DFT results

## bobjonesite (VO(SO4)·3H2O)
HSE06 hybrid DFT results
calculated least direct gap: 4.54 eV

## NaLiPbF6 (P-31c)
HSE06 hybrid DFT results
calculated least direct gap: 5.63 eV
calculated band gap with spin-orbit coupling: 5.60 eV
calculated least direct gap with spin-orbit coupling: 5.63 eV